Simulation summary

clean c-TaN(100) with a distorted structure, surface Ta atom (bonded to 5 N, and to C of the adsorbate; 0.6 Å below the adsorbate-free surface's top heavy atom) beside intact adsorbed AlMe2Cl, adsorbed at a surface density of 0.65 × 10¹⁴ per cm²; PBEsol ΔSCF on r2SCAN+rVV10 geometries (remark: its lab check passed, but had no case like this; the thin slab distorts; the surface is metastable, as it has a lower form; the slab is probably too thin, so it may be 0.4 eV off); ΔBE(Ta 4f7/2) vs. the substrate peak -0.17 eV